DFT results

crystal	symmetry	system	theory	theoretical band gap [eV]
ordered Mg₀.₅Zn₀.₅F₂	Cmmm	-	HSE06@PBE	7.3
beta-CuAlO₂	-	(100) surface plane, 5.2 Å slab	PBEsol	0.9
ordered Mg₀.₆Zn₀.₄O	Immm	(010) surface plane, 6.4 Å slab	PBEsol	2.4
GeSSe	P3m1	-	PBEsol	0.0